Simulation summary

Formula & Space group & Case & Theory & Remark & Result \\
\hline
Janus PtSSe & - & ultrathin sheet, 2 ML & optB88-vdW & doubtful & electron affinity 5.5 eV \\
orthorhombic TaNbAsP & Imm2 & (010) facet, 6.8-Å-thick slab & PBEsol & - & surface energy 2.7 J/m2 \\
Li4C2SO5 & C2 & - & PBEsol & - & energy of mixing from Li2CO3 and Li2CS3 in the C2/c structure 30.33 meV/atom \\
Na2MgPb & P63/mmc & (10-10) surface, 17.8 Å film & TPSS & doubtful: it includes the strain energy of another functional's geometry & surface energy 0.6 J/m2 \\